First-principles data

[r²SCAN+U] gamma-Ni2SiO4, neutral vacancy on the O sublattice (V(O)): total magnetic moment difference (cell with one vacancy minus perfect cell) = 0.00 μB
[r2SCAN] YSc2O4 (space group Cmcm), neutral O vacancy: total magnetic moment difference (cell with one vacancy minus perfect cell) = 0.00 μB
[r2SCAN] FeCo2Pt3 (space group Cmmm), neutral vacancy on the Fe sublattice (V(Fe)): total magnetic moment difference (cell with one vacancy minus perfect cell) = -2.75 μB
[r2SCAN] Nb2CuAl3 (space group R-3m), neutral Cu vacancy: total magnetic moment difference (cell with one vacancy minus perfect cell) = 0.00 μB
[r2SCAN] CdGa39N40 (space group I-4), neutral vacancy on the N sublattice (V(N)): total magnetic moment difference (cell with one vacancy minus perfect cell) = 0.00 μB
[r²SCAN+rVV10] TlAgMg3Te5 (space group P1), neutral vacancy on the Ag sublattice (V(Ag)): total magnetic moment difference (cell with one vacancy minus perfect cell) = 0.00 μB
[HSE06] Mg3ZnTe4 (space group I-42m), neutral Te vacancy: total magnetic moment difference (cell with one vacancy minus perfect cell) = 0.00 μB
[r2SCAN] TaW2Ga2B4 (space group Immm), neutral Ga vacancy: total magnetic moment difference (cell with one vacancy minus perfect cell) = 0.00 μB